Simulation summary

| Compound | Symmetry | Theory | Mean electron mass [m_e] | observed |
|---|---|---|---|---|
| AgMg₄(AsO₄)₃ | I4̄2d | r²SCAN | 0.40 | - |
| C14H18Cl2N2O2 | P-1 | r²SCAN+rVV10 | 3.70 | - |
| ZnAs₂ | P4₃2₁2 | r²SCAN | 0.66 | ZnAs2 (monoclinic, P21/c): electron mass 0.35 m_e |
| Cs₂MgSn | Cmcm | r²SCAN | 0.54 | - |